Computed values

| Compound | System | Functional | Remark | Shortest O–Al bond length [Å] | Longest O–Al bond [Å] | O(surface)-Zr(adsorbate) bond distance [Å] |
|---|---|---|---|---|---|---|
| hydroxylated α-Al2O3(0001), with 15.3 bridging OH per nm² | surface O atom (bonded to 2 Al, and to Zr of the adsorbate; 0.1 Å above the adsorbate-free surface's top heavy atom; one of 2 alike) beside the adsorbed product of the step O-H* + O-Zr(C5H5)(NMe2)2* → (O)2Zr(C5H5)(NMe2)* + HNMe2 (earlier: ZrCp(NMe2)3 binds at O-H and loses NMe2 as HNMe2), coverage 0.73 per nm² | r²SCAN+rVV10 | the product may have lower forms | 1.81 | 2.00 | 1.95 |